First-principles data

Crystal & Symmetry & Theory & Distance to the next valence band [eV] \\
\hline
Ba$_4$Cl$_2$PSb & P2/m & r2SCAN+rVV10 & 0.17 \\
Na2CaP4O12 & P4/nbm & DFT (r2SCAN) & 0.11 \\
C$_{30}$H$_{24}$O$_4$P$_2$ & P-1 & r2SCAN+rVV10 & 0.13 \\
BiCs$_5$O & Immm & r2SCAN+rVV10 & 0.15 \\